Calculated properties

Compound, System, Theory, Remark, Result
the aqueous cleavage of the Si-O bond of Si(OH)3-OSi(NH2)3 (a cluster model of silicon oxynitride) by H3PO4, "3 further explicit waters, etchant at 1 mol/L, associative path", PBE0-D3(BJ)/SMD//B3LYP-D4, this method missed its lab check; the change with temperature is unreliable, lg(k/s⁻¹) per bond from Eyring theory at 80 °C and c(etchant) = 1 mol/L 2.3; lg(k/s⁻¹) per bond from Eyring theory at 160 °C and c(etchant) = 1 mol/L 4.1
"the aqueous cleavage of the Zn-O bond of Zn(OH)(H2O)2-OZn(OH)(H2O)2 (a cluster model of an oxide of In, Ga, Zn or Sn, such as IGZO or ITO) by H2SO4", "3 further explicit waters, etchant at 1 mol/L, its parts already together, a path on which the metal first binds the new group", r2SCAN-D4/SMD//B3LYP-D4, "this method missed its lab check; the change with temperature is unreliable; the metal has fewer neighbors than in many solids, so may react far more easily than its film; the metal may hold too few waters; ωB97M-V's barriers on metals are below measured ones; forms with a further bridge, which can be much lower, were left out", decadic logarithm of the Eyring–Polanyi rate per bond in s⁻¹ at 80 °C with the pre-formed etchant complex at 1 mol dm⁻³ 8.7; decadic logarithm of the Eyring–Polanyi rate per bond in s⁻¹ at 160 °C with the pre-formed etchant complex at 1 mol dm⁻³ 9.1
F⁻-induced Hf–O bond scission in the HfO2 model cluster Hf(OH)3-OHf(OH)3 in water, "extra explicit waters: 3, etchant: 1 M, path: new group binds to the metal first", ωB97M-V/C-PCM//B3LYP-D4, "this method missed its lab check; the metal has fewer neighbors than in many solids, so may react far more easily than its film; the metal may hold too few waters; ωB97M-V's barriers on metals are below measured ones; forms with a further bridge, which can be much lower, were left out", lg(k/s⁻¹) per bond from Eyring theory at 25 °C and c(etchant) = 1 mol/L 1.4
the aqueous cleavage of the Si-O bond of Si(CH3)(OH)2-OSiH3 (a cluster model of a low-k organosilicate) by H3PO4, "no further explicit waters, etchant at 1 mol/L, direct path with no adduct", DLPNO-CCSD(T)/CBS//B3LYP-D4 plus ωB97M-V/SMD solvation, this method missed its lab check; the change with temperature is unreliable, lg(k/s⁻¹) per bond from Eyring theory at 80 °C and c(etchant) = 1 mol/L -4.1; lg(k/s⁻¹) per bond from Eyring theory at 160 °C and c(etchant) = 1 mol/L -2.7
F⁻-induced Si–O bond scission in the SiO2 model cluster SiF3-OSiH3 in water, "etchant at 1 mol/L, no additional explicit waters, associative path", LC-ωPBE-D3(BJ)/SMD//B3LYP-D4, "this method missed its lab check; the change with temperature is unreliable; rough, as its top isn't a saddle; with so few waters the barrier may be far off", lg(k/s⁻¹) per bond from Eyring theory at 80 °C and c(etchant) = 1 mol/L -9.9
the aqueous cleavage of the Si-H bond of SiH2(SiH3)-H (a cluster model of silicon) by HF with H3O⁺, "3 further explicit waters, etchant at 1 mol/L, its parts already together, direct path with no adduct", ωB97M-V/C-PCM//B3LYP-D4, this method missed its lab check; the change with temperature is unreliable, decadic logarithm of the Eyring–Polanyi rate per bond in s⁻¹ at 80 °C with the pre-formed etchant complex at 1 mol dm⁻³ -4.8
reaction of Si(NHSiH3)(OH)2-NHSiH3 (Si3N4 cluster model) with two HF in water to break the Si–N bond, "extra explicit H2O: 3, etchant: 1 mol/L, preassociated, mechanism: associative", r2SCAN-D4/SMD//B3LYP-D4, this method missed its lab check; the change with temperature is unreliable; ωB97M-V's Si-N barriers are far below those from measured etch rates, decadic logarithm of the Eyring–Polanyi rate per bond in s⁻¹ at 80 °C with the pre-formed etchant complex at 1 mol dm⁻³ 4.4
aqueous cleavage of the Si-H bond of Si(OSiH3)3-H (a cluster model of silicon's native oxide) by water (helped by ethylenediamine), "3 extra explicit H2O, [etchant] = 1 M, associative pathway", ωB97M-V/SMD//B3LYP-D4, this method missed its lab check; the change with temperature is unreliable, lg(k/s⁻¹) per bond from Eyring theory at 80 °C and c(etchant) = 1 mol/L 2.0
aqueous cleavage of the Si-Si bond of Si(OH)3-SiH2CH3 (a cluster model of carbon-doped silicon) by F⁻, "3 extra explicit H2O, [etchant] = 1 M, associative pathway", LC-ωPBE-D3(BJ)/SMD//B3LYP-D4, this method missed its lab check; the change with temperature is unreliable, lg(k/s⁻¹) per bond from Eyring theory at 80 °C and c(etchant) = 1 mol/L -3.5
aqueous oxidation of the Si-Si bond of SiH3-SiH3 (a cluster model of silicon) by H2O2 with HCl, "extra explicit H2O: 3, etchant: 1 M and preassociated, oxidation: multistep", r2SCAN-D4/SMD//B3LYP-D4, this method missed its lab check; the change with temperature is unreliable; the vibrations don't confirm a saddle, decadic logarithm of the Eyring–Polanyi rate per bond in s⁻¹ at 80 °C with the pre-formed etchant complex at 1 mol dm⁻³ -7.7
the aqueous oxidation of the Si-C bond of Si(OH)2F-CH3 (a cluster model of a low-k organosilicate) by H2O2, "3 further explicit waters, etchant at 1 mol/L, multistep oxidation", PBE0-D3(BJ)/SMD//B3LYP-D4, this method missed its lab check; the change with temperature is unreliable, lg(k/s⁻¹) per bond from Eyring theory at 80 °C and c(etchant) = 1 mol/L -9.7
"aqueous cleavage of the Si-Ge bond of SiH2-Ge on an edge of a ten-atom cage cut from silicon and capped with H, as on a (100) face, with Si elsewhere (a cluster model of SiGe) by HF", "3 extra explicit H2O, [etchant] = 1 M, associative pathway", LC-ωPBE-D3(BJ)/SMD//B3LYP-D4, "this method missed its lab check; the change with temperature is unreliable; rough, as its top isn't a saddle; ωB97M-V's barriers for Ge and SiGe are far above those from measured etch rates", lg(k/s⁻¹) per bond from Eyring theory at 80 °C and c(etchant) = 1 mol/L -6.6
oxidative reaction of H2O2 with the Si–H bond of the silicon model cluster Si(SiH3)3–H in aqueous medium, "single-step oxidation in 1 M etchant, 6 extra water molecules treated explicitly", PBE0-D3(BJ)/SMD//B3LYP-D4, this method missed its lab check; the change with temperature is unreliable, lg(k/s⁻¹) per bond from Eyring theory at 80 °C and c(etchant) = 1 mol/L -8.1
B–O bond breaking by OH⁻(aq) in the B(OH)2-OSi(OH)3 cluster model of borosilicate glass, "1 further explicit water, etchant at 1 mol/L, associative path", ωB97M-V/C-PCM//B3LYP-D4, this method missed its lab check; the change with temperature is unreliable; with so few waters the barrier may be far off, lg(k/s⁻¹) per bond from Eyring theory at 80 °C and c(etchant) = 1 mol/L 5.3
the aqueous cleavage of the B-O bond of B(OH)2-OSi(OH)3 (a cluster model of borosilicate glass) by HF, "6 further explicit waters, etchant at 1 mol/L, associative path", LC-ωPBE-D3(BJ)/SMD//B3LYP-D4, this method missed its lab check; the change with temperature is unreliable, lg(k/s⁻¹) per bond from Eyring theory at 80 °C and c(etchant) = 1 mol/L 3.8
"aqueous-phase splitting of the Ga(OH)2(H2O)-OZn(OH)(H2O)2 cluster at its Ga-O linkage by H3PO4 (model for IGZO, ITO and other In, Ga, Zn or Sn oxides)", "with 3 extra water molecules treated explicitly, 1 mol L⁻¹ etchant, direct pathway involving no adduct", ωB97M-V/C-PCM//B3LYP-D4, "this method missed its lab check; the change with temperature is unreliable; another path, with a much lower barrier, may be taken instead; the metal has fewer neighbors than in many solids, so may react far more easily than its film; the metal may hold too few waters; ωB97M-V's barriers on metals are below measured ones; forms with a further bridge, which can be much lower, were left out", lg(k/s⁻¹) per bond from Eyring theory at 80 °C and c(etchant) = 1 mol/L 5.9; lg(k/s⁻¹) per bond from Eyring theory at 160 °C and c(etchant) = 1 mol/L 7.2
Si–Br bond-breaking reaction in water between HF and the Si(SiH3)3–Br cluster model of halogen-etched Si, "1 further explicit water, etchant at 1 mol/L, associative path", PBE0-D3(BJ)/SMD//B3LYP-D4, this method missed its lab check; the change with temperature is unreliable, lg(k/s⁻¹) per bond from Eyring theory at 80 °C and c(etchant) = 1 mol/L 5.5
the aqueous oxidation of the Si-H bond of SiH(SiH3)2-H (a cluster model of silicon) by H2O2, "4 further explicit waters, etchant at 1 mol/L, multistep oxidation", ωB97M-V/C-PCM//B3LYP-D4, this method missed its lab check; the change with temperature is unreliable, lg(k/s⁻¹) per bond from Eyring theory at 80 °C and c(etchant) = 1 mol/L -10.2
aqueous Ta-O scission with HBr as the etching species (TaO(OH)2-OTaO(OH)2 cluster for Ta2O5), "extra explicit H2O: 3, etchant: 1 mol/L, preassociated, pathway: metal binds incoming ligand first", ωB97M-V/C-PCM//B3LYP-D4, "this method missed its lab check; the change with temperature is unreliable; the metal has fewer neighbors than in many solids, so may react far more easily than its film; the metal may hold too few waters; ωB97M-V's barriers on metals are below measured ones; forms with a further bridge, which can be much lower, were left out", decadic logarithm of the Eyring–Polanyi rate per bond in s⁻¹ at 80 °C with the pre-formed etchant complex at 1 mol dm⁻³ 0.9
cleavage of the Si–H bond in the Si(GeH3)F2–H cluster model of SiGe by HF2⁻ in aqueous solution, "3 extra explicit H2O, [etchant] = 1 M, associative pathway", r2SCAN-D4/SMD//B3LYP-D4, this method missed its lab check; the change with temperature is unreliable, lg(k/s⁻¹) per bond from Eyring theory at 80 °C and c(etchant) = 1 mol/L 8.5
breaking of the Si-N bond by HF2⁻(aq) in SiN_x modeled as the cluster SiF3-NHSiH3, "4 extra explicit H2O, [etchant] = 1 M, associative pathway", ωB97M-V/C-PCM//B3LYP-D4, this method missed its lab check; the change with temperature is unreliable; ωB97M-V's Si-N barriers are far below those from measured etch rates, lg(k/s⁻¹) per bond from Eyring theory at 80 °C and c(etchant) = 1 mol/L 7.4
aqueous scission of the yttrium–oxygen bond in Y(OH)2(H2O)-OY(OH)2(H2O) (a molecular model for Y2O3) by HF in the presence of H3O⁺, "extra explicit H2O: 3, etchant: 1 mol/L, preassociated, pathway: metal binds incoming ligand first", LC-ωPBE-D3(BJ)/SMD//B3LYP-D4, "this method missed its lab check; the change with temperature is unreliable; the metal has fewer neighbors than in many solids, so may react far more easily than its film; the metal may hold too few waters; ωB97M-V's barriers on metals are below measured ones; forms with a further bridge, which can be much lower, were left out", decadic logarithm of the Eyring–Polanyi rate per bond in s⁻¹ at 80 °C with the pre-formed etchant complex at 1 mol dm⁻³ 6.6
Si-O bond cleavage in the Si(OH)3-OC2H5 cluster model of deposited SiO2 by H3PO4 in aqueous solution, "3 extra explicit H2O, [etchant] = 1 M, associative pathway", PBE0-D3(BJ)/SMD//B3LYP-D4, this method missed its lab check; the change with temperature is unreliable, lg(k/s⁻¹) per bond from Eyring theory at 80 °C and c(etchant) = 1 mol/L 2.7; lg(k/s⁻¹) per bond from Eyring theory at 160 °C and c(etchant) = 1 mol/L 2.4
OH⁻ attack on an Al(OH)2(H2O)-PH2 cluster representing AlP with Al–P bond rupture in aqueous medium, "3 additional explicit water molecules, 1 M etchant, hydrolysis", DLPNO-CCSD(T)/CBS//B3LYP-D4 plus ωB97M-V/SMD solvation, "this method missed its lab check; the change with temperature is unreliable; the metal has fewer neighbors than in many solids, so may react far more easily than its film; the metal may hold too few waters; ωB97M-V's barriers on metals are below measured ones", lg(k/s⁻¹) per bond from Eyring theory at 80 °C and c(etchant) = 1 mol/L 7.6